Q: What does PET-OMAD-S (machine-learned potential) give for a neutral vacancy on the titanium sublattice (site 1 of 3) in orthorhombic Ti₃NbC₂ (Imm2) (24-atom cell, from the pure elements)?
A: The defect formation energy is 4.55 eV.

Q: What does PBE give for a neutral Pt-on-Zn antisite in Pt2AgZn (Pmmm) (under +1% of biaxial strain in the (100) plane ({100} on the underlying tetragonal axes), 32-atom cell, from the pure elements) (remark: doubtful: it includes the strain energy of another functional's geometry)?
A: The defect formation energy is 1.44 eV.

Task: estimate the PBE result for a neutral Ba vacancy in BaSrHfTiO6 (F-43m) (40-atom cell, from the pure elements).
Answer: defect formation energy 8.31 eV

Q: What does PBEsol give for a neutral vacancy on the sulfur sublattice in lautite (CuAsS) (24-atom cell, from the pure elements)?
A: The defect formation energy is 2.04 eV.

Task: estimate the PBE result for a neutral Li interstitial in WMoS4 (R3m) (24-atom cell, from the pure elements) (remark: doubtful: it includes the strain energy of another functional's geometry).
Answer: defect formation energy -0.19 eV

Task: estimate the PBE result for a neutral vacancy on the phosphorus sublattice (site 3 of 4) in orthorhombic InAl₂P₃ (Pmm2) (24-atom cell, from the pure elements).
Answer: defect formation energy 3.47 eV

Q: What does r2SCAN give for a neutral native phosphorus interstitial in tetragonal B₂PAs (P4̄m2) (32-atom cell, from the pure elements)?
A: The defect formation energy is 6.65 eV.

Task: estimate the MACE-MPA-0 (machine-learned potential) result for a neutral vacancy on the germanium sublattice in monoclinic ordered Ge₀.₂Si₀.₈ (C2) (30-atom cell, Ge-rich).
Answer: defect formation energy 2.59 eV

Q: What does MACE-MPA-0 (machine-learned potential) give for a neutral Sb interstitial in Zr3Ni3Sb4 (I-43d) (40-atom cell, from the pure elements)?
A: The defect formation energy is 3.83 eV.

Task: estimate the r2SCAN result for a neutral Ti-on-Hf antisite in Ti2HfCN2 (Imm2) (30-atom cell, from the pure elements).
Answer: defect formation energy 0.13 eV

Task: estimate the MACE-MPA-0 (machine-learned potential) result for a neutral O vacancy (next to 3 Al and 1 Zn) in MgZnAl4O8 (F-43m) (28-atom cell, from the pure elements).
Answer: defect formation energy 6.56 eV

Q: What does r2SCAN give for a neutral Ta vacancy in TaNb2CN2 (P3m1) (24-atom cell, from the pure elements)?
A: The defect formation energy is 4.09 eV.

Q: What does r2SCAN give for a neutral vacancy on the nickel sublattice in tetragonal Zr₂Ni (I4/mcm) (24-atom cell, Ni-rich) (remark: doubtful: it includes the strain energy of another functional's geometry)?
A: The defect formation energy is 1.73 eV.

Q: What does PBE give for neutral antisite phosphorus on the aluminum sublattice (site 2 of 2) in trigonal Ga₂AlP₃ (P3m1) (36-atom cell, from the pure elements) (remark: doubtful: it includes the strain energy of another functional's geometry)?
A: The defect formation energy is 2.97 eV.

Q: What does SevenNet-0 (machine-learned potential) give for a neutral Zn-on-Al antisite in Ni3Zn2Al (P4/mmm) (24-atom cell, from the pure elements)?
A: The defect formation energy is 0.89 eV.

Q: What does r2SCAN give for a neutral Se vacancy (site 1 of 3) in Mg4TeSe3 (R3m) (under -3% of biaxial strain in the (0001) plane (on the ordered crystal's own axes), 32-atom cell, from the pure elements) (remark: doubtful: it includes the strain energy of another functional's geometry)?
A: The defect formation energy is 4.70 eV.